Simulation summary

r2SCAN+rVV10 run on tetragonal Bi5Ba8Br [I-4, tetragonal] finished: 4p orbital population per Br atom (occupied states) = 5.8, band center ε_4p − E_VBM of occupied Br states = -4.81 eV
r2SCAN run on orthorhombic FeTaSi [Cmcm, orthorhombic] finished: 5d orbital population per Ta atom (occupied states) = 4.2, tantalum 5d band centre (filled states only, Fermi level at zero) = -2.85 eV, 3d orbital population per Fe atom (occupied states) = 6.9, iron 3d band centre (filled states only, Fermi level at zero) = -2.59 eV, 3p orbital population per Si atom (occupied states) = 3.0, silicon 3p band centre (filled states only, Fermi level at zero) = -4.43 eV
r2SCAN+rVV10 run on Ba5AuP [P21/m] finished: 5p orbital population per Ba atom (occupied states) = 6.0, barium 5p band centre (filled states only, Fermi level at zero) = -14.38 eV, 5d orbital population per Au atom (occupied states) = 9.8, gold 5d band centre (filled states only, Fermi level at zero) = -4.58 eV, 3p orbital population per P atom (occupied states) = 5.0, phosphorus 3p band centre (filled states only, Fermi level at zero) = -1.94 eV
r2SCAN+rVV10 run on orthorhombic TiMnCs2Se4 [Fddd, orthorhombic] finished: 4p orbital population per Se atom (occupied states) = 4.9, band center ε_4p − E_VBM of occupied Se states = -2.14 eV
r2SCAN run on tetragonal Bi2ZnTi4 [I4/mcm, tetragonal] finished: 3d orbital population per Ti atom (occupied states) = 3.0, titanium 3d band centre (filled states only, Fermi level at zero) = -1.61 eV, 3d orbital population per Zn atom (occupied states) = 9.9, zinc 3d band centre (filled states only, Fermi level at zero) = -7.37 eV, 6s orbital population per Bi atom (occupied states) = 1.7, bismuth 6s band centre (filled states only, Fermi level at zero) = -11.50 eV
r2SCAN run on cubic IrCo4Ti [F-43m, cubic] finished: 3d orbital population per Ti atom (occupied states) = 3.0, titanium 3d band centre (filled states only, Fermi level at zero) = -2.34 eV, 3d orbital population per Co atom (occupied states) = 7.7, cobalt 3d band centre (filled states only, Fermi level at zero) = -3.16 eV, 5d orbital population per Ir atom (occupied states) = 8.1, iridium 5d band centre (filled states only, Fermi level at zero) = -3.24 eV
r2SCAN+rVV10 run on Na3AsSe3 [P213] finished: 4s orbital population per As atom (occupied states) = 1.8, band center ε_4s − E_VBM of occupied As states = -10.20 eV, 4p orbital population per As atom (occupied states) = 2.9, 4p orbital population per Se atom (occupied states) = 4.9, band center ε_4p − E_VBM of occupied Se states = -1.51 eV
r2SCAN run on orthorhombic Ta3GdO9 [Pnma, orthorhombic] finished: 5d orbital population per Gd atom (occupied states) = 1.1, band center ε_5d − E_VBM of occupied Gd states = -3.19 eV, 4f orbital population per Gd atom (occupied states) = 7.1, band center ε_4f − E_VBM of occupied Gd states = -2.76 eV, 5d orbital population per Ta atom (occupied states) = 2.3, band center ε_5d − E_VBM of occupied Ta states = -4.20 eV
r2SCAN run on monoclinic Pt13Y9 [C2/m, monoclinic] finished: 4d orbital population per Y atom (occupied states) = 2.0, yttrium 4d band centre (filled states only, Fermi level at zero) = -3.13 eV, 5d orbital population per Pt atom (occupied states) = 9.0, platinum 5d band centre (filled states only, Fermi level at zero) = -3.28 eV
r2SCAN+U+rVV10 run on monoclinic Mo2KO2Cl6 [C2/m, monoclinic] finished: 3p orbital population per Cl atom (occupied states) = 5.4, chlorine 3p band centre (filled states only, Fermi level at zero) = -2.83 eV
r2SCAN+U run on Zn2V3O8 [P1] finished: 3d orbital population per Zn atom (occupied states) = 9.9, band center ε_3d − E_VBM of occupied Zn states = -5.67 eV, 3d orbital population per V atom (occupied states) = 2.9, band center ε_3d − E_VBM of occupied V states = -3.59 eV, 2p orbital population per O atom (occupied states) = 5.0, band center ε_2p − E_VBM of occupied O states = -4.01 eV
r2SCAN run on tetragonal Cu2ZrHfSi4 [P4mm, tetragonal] finished: 5d orbital population per Hf atom (occupied states) = 3.4, hafnium 5d band centre (filled states only, Fermi level at zero) = -2.58 eV, 4d orbital population per Zr atom (occupied states) = 3.4, zirconium 4d band centre (filled states only, Fermi level at zero) = -2.26 eV, 3d orbital population per Cu atom (occupied states) = 9.7, copper 3d band centre (filled states only, Fermi level at zero) = -3.66 eV
r2SCAN run on hexagonal BiIn15 [P-6m2, hexagonal] finished: 5s orbital population per In atom (occupied states) = 1.3, indium 5s band centre (filled states only, Fermi level at zero) = -4.42 eV, 5p orbital population per In atom (occupied states) = 1.7, indium 5p band centre (filled states only, Fermi level at zero) = -3.61 eV, 6s orbital population per Bi atom (occupied states) = 1.8, bismuth 6s band centre (filled states only, Fermi level at zero) = -10.61 eV
r2SCAN+rVV10 run on monoclinic SnGa2BaSe6 [C2/c, monoclinic] finished: 5p orbital population per Ba atom (occupied states) = 6.0, band center ε_5p − E_VBM of occupied Ba states = -12.24 eV, 4s orbital population per Ga atom (occupied states) = 1.0, band center ε_4s − E_VBM of occupied Ga states = -7.14 eV, 4p orbital population per Ga atom (occupied states) = 1.7, 5s orbital population per Sn atom (occupied states) = 1.3
r2SCAN+rVV10 run on C13H15ClO7 [P1] finished: 3p orbital population per Cl atom (occupied states) = 5.2, band center ε_3p − E_VBM of occupied Cl states = -3.61 eV
r2SCAN run on orthorhombic IrInBa4O8 [Cmmm, orthorhombic] finished: 5d orbital population per Ir atom (occupied states) = 6.3, band center ε_5d − E_VBM of occupied Ir states = -4.51 eV, 2p orbital population per O atom (occupied states) = 5.1, band center ε_2p − E_VBM of occupied O states = -2.96 eV